Q: What does DFT (r2SCAN) give for MgIn2S2Te2 (C2) (remark: doubtful)?
A: The hole effective mass (harmonic mean over directions) is 0.428 m_0.

Task: estimate the DFT (PBEsol) result for a neutral H interstitial in SrCu2GeS4 (P3221) (24-atom cell, from the pure elements) (remark: doubtful).
Answer: formation energy E_f 0.98 eV